When a 2D form of hexagonal niobium(IV) selenide (NbSe2) in P63/mmc (3L) is calculated with rSCAN, the electronic DOS in a window of about ±0.2 eV centered on the Fermi energy is 0.608 states/eV per atom.
When a trigonal intermetallic Au5CuSn6(10-10) slab in P-3m1 (7.5 Å thick film) is calculated with DFT-PBEsol, the electronic DOS in a window of about ±0.2 eV centered on the Fermi energy is 0.563 states/eV per atom.
When a (100) slab of permingeatite (Cu3SbSe4) (11.3 Å thick film) is calculated with DFT-PBEsol (remark: doubtful: the cell's symmetry or starting geometry may have kept it from a lower structure), the electronic DOS in a window of about ±0.2 eV centered on the Fermi energy is 0.489 states/eV per atom.
When a 2D form of trigonal vanadium(IV) selenide (VSe2) in P-3m1 (2L) is calculated with DFT-r2SCAN, the electronic DOS in a window of about ±0.2 eV centered on the Fermi energy is 0.434 states/eV per atom, the degree of spin polarisation around E_F is 45.06 % and the largest atomic spin magnetic moment is 1.188 Bohr magnetons.
When a (100) slab of orthorhombic ruthenium diboride (RuB2) in Pmmn (8.6 Å thick film) is calculated with DFT-PBEsol, the electronic DOS in a window of about ±0.2 eV centered on the Fermi energy is 0.289 states/eV per atom.
When the (11-20) surface of WSiC2 in R3m (7.7 Å film) is calculated with DFT-PBEsol, the electronic DOS in a window of about ±0.2 eV centered on the Fermi energy is 0.405 states/eV per atom.
We ran DFT-r2SCAN on hexagonal scandium gallium carbide ScGa3C3 in P-6m2 and found that its electronic DOS in a window of about ±0.2 eV centered on the Fermi energy is 0.544 states/eV per atom.
We ran DFT-r2SCAN on tetragonal ZrCuSiP in P4/nmm and found that its electronic DOS in a window of about ±0.2 eV centered on the Fermi energy is 0.149 states/eV per atom.